Simulation summary

Crystal, Space group, System, Theory, Remark, Result
La5Cu4AuAl15, I4mm, "(001) surface, ending in Cu over 2 Al, Al, La, Cu, 2 Al, Al, La, Cu, 2 Al, Al, La and Au", r²SCAN, -, electron work function 4.5 eV
HfNiCl6, No. 163, -, r2SCAN+U+rVV10, -, E_exf 12.2 meV/Å²; E_exf per atom 50 meV per atom; depth of the monolayer valence band maximum below the vacuum level 8.09 eV
Se2O5, P21/c, -, r2SCAN+rVV10, -, formation energy relative to the convex hull 80 meV per atom; E_coh 3.38 eV per atom; ρ 3.72 g/cm^3
CaFe2O4-type strontium yttrate, -, Y on the Sr site (Y_Sr), DD-RSH-CAM, further charges may be stable, charge-state transition level (0/+) referenced to the VBM 6.07 eV; charge-state transition level (0/+) under the CBM 0.74 eV; charge-state transition level (-/0) referenced to the VBM 6.34 eV; charge-state transition level (-/0) under the CBM 0.47 eV
half-Heusler SnCoTa, -, "As-on-Sn substitution (As_Sn), in the growth that favours it most", r2SCAN with HSE06 band edges, further charges may be stable, defect formation energy at mid-gap -0.31 eV
CdMgSi2P4, No. 82, "Cd vacancy (V_Cd), in the growth that favours it most", r2SCAN with HSE06 band edges, -, defect formation energy at mid-gap 2.08 eV
ZnBa2S3, No. 62, "(100) surface, terminated by Ba over S (out of ZnS), half a plane of Ba, S, Zn (out of ZnS) and S", r2SCAN+rVV10, -, Δz of surface Ba (positive away from the slab center) -0.21 Å
lanthanum fluoroselenide, No. 194, "(0001) surface, terminated by half a plane of Se over LaF, from the bulk band edges", HSE, -, CBM depth below vacuum 4.6 eV
monoclinic zirconium oxide, -, "Bi-on-Zr substitution (Bi_Zr), in the growth that favours it most", r2SCAN with HSE06 band edges, further charges may be stable, defect formation energy at mid-gap 0.77 eV
germanium(II) oxide, No. 29, Ge interstitial (Ge_i), r2SCAN+rVV10 with HSE06 band edges, -, charge-state transition level (0/2+) referenced to the VBM 0.66 eV; charge-state transition level (0/2+) under the CBM 2.05 eV; charge-state transition level (-/0) referenced to the VBM 1.79 eV; charge-state transition level (-/0) under the CBM 0.92 eV; charge-state transition level (2-/-) referenced to the VBM 1.97 eV; charge-state transition level (2-/-) under the CBM 0.74 eV
beta-gallia, -, "Hf-on-Ga substitution (Hf_Ga), site 4i at 0.34 0 0.19", DD-RSH-CAM, further charges may be stable, charge-state transition level (0/+) referenced to the VBM 5.70 eV; charge-state transition level (0/+) under the CBM 0.03 eV
CeLi2P2, No. 164, "(10-11) surface, terminated by Li over P", r²SCAN, -, direction-averaged surface stress (tensile positive) 0.9 N/m
monoclinic HfO2, P21/c, Ti on Hf's site next to interstitial N, HSE, Ti_Hf–N_i(+5) may not be converged; Ti_Hf–N_i can rearrange into a lower defect, metastable charge-state transition level (4+/5+) referenced to the VBM 0.41 eV; metastable charge-state transition level (4+/5+) under the CBM 5.28 eV
molybdic oxide, No. 33, "F-on-O substitution (F_O), site 4a at 0.2 0.29 0.46", HSE, further charges may be stable, charge-state transition level (0/+) referenced to the VBM 2.76 eV; charge-state transition level (0/+) under the CBM 0.31 eV
iridium(III) fluoride, No. 167, "(0001) surface, terminated by half a plane of Ir over 3 F", r²SCAN, -, direction-averaged surface stress (tensile positive) 0.0 N/m
rock-salt scandium monosulphide, No. 225, dilute Nb-on-Sc substitution (Nb_Sc), r²SCAN, with a chemical potential of -0.95 eV for the replaced atom, enthalpy of solution from the pure element 1.81 eV
α-aluminium oxide, -, La-Hf pair (La_Al–Hf_Al), PBE0, Hf_Al–La_Al(+3) may not be converged, charge-state transition level (2+/3+) referenced to the VBM 0.45 eV
B0.367Al0.633N, No. 186, randomly mixed alloy, r²SCAN, -, mixing enthalpy 240.8 meV per atom; enthalpic interaction parameter 2.074 eV per shared site; ρ 3.36 g/cm^3; excess volume over the linear Vegard interpolation between end members 1.3 %
TiNbN2, P4/mmm, "neutral N vacancy, site 1b at 0 0 0.5, N-rich", r²SCAN, -, formation energy E_f 1.7 eV
Sm3MnAlS7, P63, "(11-20) surface, ending in half a plane of S over S (out of SmS2), Sm, SmS (out of SmS2), half a plane of S and Sm, from the bulk band edges", r²SCAN, 4f levels left out, CBM depth below vacuum 4.1 eV
orthorhombic SiSe2, Ibam, Br on Se's site, r2SCAN+rVV10 with HSE06 band edges, -, number of unpaired electrons per defect of charge +1 0.00; number of unpaired electrons per defect of charge 0 1; number of unpaired electrons per defect of charge -1 0.00
double perovskite MoFeCa2O6, -, "(001) surface, terminated by 2 O over FeMo and, on the other side, terminated by Ca2O2 over 2 O", r2SCAN+U, -, averaged surface energy E_surf 1.19 J m-2; filled surface-state level above E_v 0.18 eV; mean tensile surface stress τ (in-plane average) 1.0 N/m
Ba2SrIn2O6, I4/mmm, "(001) surface, ending in O over Ba, from the bulk band edges", r²SCAN, -, CBM depth below vacuum 2.7 eV
Ir3RhNb4, No. 47, "(112) surface, terminated by Ir3RhNb4 over Ir3RhNb4", r²SCAN, -, γ_surf 2.3 J m-2
AlNi2Dy2, No. 71, "(001) surface, terminated by Dy over Ni2Al", r²SCAN, -, γ_surf 1.3 J m-2
GdZnIn, P63/mmc, "(10-10) surface, ending in ZnIn over 2 Gd", r²SCAN, -, direction-averaged surface stress (tensile positive) 2.0 N/m
β-potassium chromate(VI), -, "(100) surface, terminated by KO over K, from the bulk band edges", r²SCAN, -, CBM depth below vacuum 2.6 eV
ZnPdSc, No. 63, "(010) surface, terminated by 2 Zn over Pd", r²SCAN, -, electron work function 4.1 eV
NiAs-type barium monoxide, No. 194, Ba vacancy (V_Ba), r2SCAN with HSE06 band edges, -, "no-phonon line energy for electron trapping by the defect in charge state -1 3.09 eV; relaxation energy for electron capture in charge state -1 0.64 eV; ⟨ħω⟩ (e⁻ capture, initial q = -1) 34 meV; lower bound to the Huang-Rhys S factor for electron capture at a centre in charge state -1 18.9; classical CC-diagram barrier to nonradiative electron trapping by a defect of charge -1 2.34 eV; emission peak energy for radiative electron capture in charge state -1 2.45 eV"
Zn2Cd3TeSe4, No. 44, "(152) surface, terminated by Cd2Se over CdZn2TeSe3, from the bulk band edges", r2SCAN+rVV10, -, CBM depth below vacuum 4.5 eV
copper(II) selenite, No. 2, "(001) surface, terminated by half a plane of Cu over SeO", r²SCAN, -, sphere-integrated magnetic moment of the topmost copper atoms 0.62 μ_B
Li2HfF6, P-31m, Mg on Li's site, r2SCAN with HSE06 band edges, further charges may be stable, number of unpaired electrons per defect of charge +1 0.00; number of unpaired electrons per defect of charge 0 1